Calculated properties

compound  case  theory  remark  stable charge with the Fermi level at the VBM of Al0.25Ga0.75N [e]  stable charge with the Fermi level at the CBM of Al0.25Ga0.75N [e]
N dangling bond (back-bonded to two Ga and one Al) with added F near the Al$_{2}$O$_{3}$/Al$_{0.25}$Ga$_{0.75}$N(0001) interface  1.3 Å into the Al0.25Ga0.75N from interface 2, the N face, (000-1), of Al0.25Ga0.75N against Al2O3  hybrid DFT (HSE06)  one site in one model; shallow levels aren't counted; a lower structure may be missing; the passivant doesn't stay bonded at the defect; the defect moves or rebonds away from this site  0.00  -2
complex of one nitrogen vacancy and 2 hydrogen atoms near the interface of SiO$_{2}$ on the polar surfaces of Al$_{0.25}$Ga$_{0.75}$N  1.3 Å into the Al0.25Ga0.75N from interface 1, the metal face, (0001), of Al0.25Ga0.75N against SiO2  hybrid DFT (HSE06)  one site in one model; shallow levels aren't counted; the passivant doesn't stay bonded at the defect; the defect moves or rebonds away from this site; includes a wider rearrangement of the stack; its depth differs with its charge  3  -1
Si dangling bond (backed by three N) with the Si replaced by P, near the interface of Si$_{3}$N$_{4}$ on the polar faces of Al$_{0.25}$Ga$_{0.75}$N  1.0 Å into the amorphous Si3N4 from interface 2, the N face, (000-1), of Al0.25Ga0.75N against Si3N4  TASK  one site in one model; shallow levels aren't counted; the defect moves or rebonds away from this site  2  -2